DFT results

Compound; System; Method; Remark; Nearest-neighbor distance of the projectile at t = 66.2 fs [angstrom]; Nearest-neighbor distance of the projectile at t = 102.8 fs [angstrom]; Nearest-neighbor distance of the projectile at t = 210.7 fs [angstrom]; Nearest-neighbor distance of the projectile at t = 314 fs [angstrom]; Nearest-neighbor distance of the projectile at t = 395 fs [angstrom]
clean Si(100)-p(2×2) with buckled dimers; one impact of a neutral 25 eV Br atom, perpendicular incidence, nominal impact point 0.1 Å from the topmost Si, incidence axis 0.10 Å from Si in the top layer and 1.82 Å from Si 1.4 Å below that layer, Ts = 0 K, depth zero at the host's topmost atom and increasing into the bulk; r²SCAN molecular dynamics; one trajectory, not a mean; 2.73; 2.35; 2.35; 2.69; 2.31